Calculated properties

We ran r²SCAN+rVV10 on the reaction Ta-O + H2O → Ta-OH + H-O of one molecule with one Ta-O bond in amorphous Ta2O5 (at one 2.07 Å bond picked as typical, with the attacked Ta bonded to 6 O, and the leaving O to 3 Ta at angles of 106° and 106° to the bond, with the molecule beside it, before it reacts) (remark: a learned potential made the glass; other bonds change too) and found that its Ta(attacked)–O(leaving) distance is 2.11 Å, its distance from the molecule-derived O to the attacked Ta site is 2.41 Å, its O(molecule)–H(transferred) distance is 1.04 Å and its d(O_leaving–H_transferred) is 2.82 Å.